Computed values

HSE06 ΔSCF on r2SCAN geometries gives an In atom (neighbours O at 2.04, 2.06, 2.06 and 2.09 Å; nearest metal In at 2.97 Å; 2.52 Å from the defect) at an O vacancy (charge +2; the missing O was bonded to 2 In and 1 Ga; nearest metals Ga at 2.1 Å, In at 2.5 Å, In at 2.5 Å, Ga at 2.6 Å and Ga at 3.3 Å) in amorphous InGaZnO4 (remark: not checked against measurements; a learned potential made the glass; without the cell's charged background, about 0.2 eV higher per unit of positive charge) a core-electron binding energy shift ΔCEBE of In 3d from the In mean in the defect-free film of 0.36 eV.